crystal & space group & case & method & remark & lowest eigenvalue of the elastic dipole tensor in charge state 0 (positive for lattice expansion) [eV] & intermediate eigenvalue of the elastic dipole tensor in charge state 0 (positive for lattice expansion) [eV] & highest principal component of the elastic dipole tensor, P$_{max}$ (charge state 0, positive for expansion of the host) [eV] \\
\hline
4H-SiC & P6$_3$mc & $\mathrm{Be_{Si}}$–$\mathrm{Cl_{C}}$, in its lowest form at each charge & r2SCAN meta-GGA & not checked against measurements & 10.6 & 11.1 & 13.5 \\